Calculated properties

| Compound | Space group | Case | Method | Remark | Result |
|---|---|---|---|---|---|
| Tl2ZnSnS4 | C2 | - | PBEsol | - | average electron effective mass 0.51 m_e |
| MgCd₂Zn₃Te₆ | Pmm2, No. 25 | V_{Zn}× (site 2 of 3), 24-atom cell, from the pure elements | AM05 | doubtful: it includes the strain energy of another functional's geometry | defect formation enthalpy ΔHf 2.39 eV |
| CsSnFBr2 | P21/m | - | PBEsol | doubtful | mh* (harmonic average over directions) 0.957 m_e |
| CsK2At3 | P-3m1 | (10-10) surface, 9.0 Å film | PBEsol | - | EA 2.17 eV |
| Ti₇TaC₄ | R3m, No. 160 | - | HSEsol | - | electronic DOS in a window of about ±0.4 eV centered on the Fermi energy 0.396 states/eV per atom |
| Na5InO4 | Pmmn | (100) surface, 11.0 Å film | r2SCAN+rVV10 | - | IP 4.10 eV |
| CuAlSSe(0 1 0) surface | Cc, No. 9 | 7.6 Å film | LDA | - | IP 5.69 eV |
| Sn₄GeSi₃ | Amm2, No. 38 | Ge_{Si}× (next to 2 Si and 2 Sn), 32-atom cell, from the pure elements | vdW-DF-cx | doubtful: it includes the strain energy of another functional's geometry | defect formation enthalpy ΔHf -0.12 eV |
| Nb₂Sn₄S₆Se₅Cl | P3m1, No. 156 | far pair | r2SCAN+D3(BJ) | - | defect pairing energy (negative when pairing is favourable) 0.198 eV |
| InGa3N2As2 | P3m1 | neutral In vacancy, 32-atom cell, from the pure elements | rMS-RPBEl | doubtful: it includes the strain energy of another functional's geometry | defect formation enthalpy ΔHf -1.60 eV |
| Ti₄Cu₃Al | P4mm, No. 99 | - | r2SCAN+SOC | - | electronic DOS in a window of about ±0.4 eV centered on the Fermi energy 0.507 states/eV per atom |
| CdZn₄Te₅(1 0 0) surface | I4̄, No. 82 | 4.9 Å film | PBEsol | - | surface energy σ 0.47 J/m² |
| Sr₂SbBr | R3̄m, No. 166 | Se_{Sb}, 1 in 7 | PBEsol | doubtful | substitution energy E_sub -1.61 eV |
| La2YGa6 | R-3m | - | BEEF-vdW | - | V/N 23.3 A^3/atom |
| TiNb(0 0 1) surface | P4/nmm, No. 129 | 6.4 Å film | r²SCAN | - | electronic DOS in a window of about ±0.2 eV centered on the Fermi energy 1.120 states/eV per atom |
| Sr₃IrO₆ | P2₁/c, No. 14 | V_{Sr}× (8-fold site), 40-atom cell, from the pure elements | r²SCAN | not the ground state | defect formation enthalpy ΔHf 7.44 eV |
| Au6CuAl2 | Fmmm | - | r2SCAN+D3(BJ)-ATM | - | formation energy per atom -0.24 eV per atom |
| MgY₃Pd₂CuAl₂(0 1 0) surface | Amm2, No. 38 | 18.5 Å film | vdW-DF-C09 | - | electron work function 2.63 eV |
| Hg₄S₃Se | P3m1, No. 156 | Te_{Se} (site 2 of 2), 1 in 6 | SevenNet-0 (machine-learned potential) | - | substitution energy E_sub 0.16 eV |
| Pd3PtZn2 | P4/mmm | - | PBEsol | - | electronic DOS in a window of about ±0.4 eV centered on the Fermi energy 0.662 states/eV per atom; shear modulus (VRH average) 67.23 GPa; Hill Young's modulus EH 180.7 GPa; C11 288.1 GPa; C12 119.4 GPa; C13 174.3 GPa |
| LaAuGaAl₂(1 0 0) surface | Imm2, No. 44 | 8.6 Å film | LDA | - | electronic DOS in a window of about ±0.2 eV centered on the Fermi energy 0.630 states/eV per atom |
| FeRh₂Sn(1 0 0) surface | I4/mmm, No. 139 | 8.2 Å film | HSE03 | doubtful: it includes the strain energy of another functional's geometry | surface energy σ 1.79 J/m² |
| CuIn₂PSe₂(1 0 0) surface | I4̄m2, No. 119 | 10.3 Å film | HSE12 | - | EA 4.27 eV |
| Pt2TeSe | P-6m2 | - | PBEsol | - | electronic DOS in a window of about ±0.4 eV centered on the Fermi energy 0.553 states/eV per atom; enthalpy of mixing ΔH_mix from the P63/mmc end members PtTe and PtSe 2.752 meV atom⁻¹ |
| Ba₃Ti₂InO₉ | P3̄m1, No. 164 | V_{O}× (next to 1 In and 1 Ti), 30-atom cell | PBEsol | - | electronic DOS in a window of about ±0.4 eV centered on the Fermi energy 0.000 states/eV per atom; cell spin magnetic moment 0.000 μ_B; largest single-site spin moment (m_max) 0.000 μ_B |
| Cr3WB4 | Pc | - | SevenNet-0 (machine-learned potential) | - | transverse elastic wave velocity in the polycrystal 3.115 km/s; Debye temperature ΘD from the average sound velocity 502.5 K |
| Ruddlesden-Popper Ba₂ZrO₄ | I4/mmm, No. 139 | Ir_{Zr}, 1 in 5 | r2SCAN+D3(BJ)-ATM | - | substitution energy E_sub 8.50 eV |
| A15 tungsten | - | - | TM | doubtful | electronic DOS in a window of about ±0.4 eV centered on the Fermi energy 0.382 states/eV per atom |
| Ti₂SbTe₂ | R3̄m, No. 166 | free-standing 2D crystal, 1 layer | LDA | - | electron work function 4.98 eV |
| ZrNbSe₂Te₂ | P2/m, No. 10 | - | rVV10 | - | electronic DOS in a window of about ±0.4 eV centered on the Fermi energy 0.577 states/eV per atom |
| NiB (nickel monoboride) | Cmcm, No. 63 | Sn_{Ni}, 1 in 12 | MACE-MPA-0 (machine-learned potential) | - | substitution energy E_sub 4.25 eV |
| Hf3MoC2Si2 | P3m1 | neutral C vacancy (next to 3 Hf and 3 Mo), 32-atom cell, from the pure elements | PET-OMat-S (machine-learned potential) | - | defect formation enthalpy ΔHf 1.84 eV |